Simulation summary

## a shorted capacitor of wurtzite Al0.67Sc0.33N (0001) between Ti-ended TiN(111) electrodes, 8 cation planes thick, ordered alloy with zigzag chains of the rarer cation, rock-salt TiN strained to fit the film, abrupt single-domain model, polarized from bottom to top, with one added N atom in the layer of cation plane 6 from the bottom, one per 55 Å², neutral cell, planes counted from the interface that the polarization points away from
r2SCAN+rVV10 results
remark: not checked against measurements; the electrode is strained by up to 5.6%
out-of-plane polar shift between the cation and anion sublattices at cation layer 7: 0.44 Å
out-of-plane polar shift between the cation and anion sublattices at cation layer 8: 0.49 Å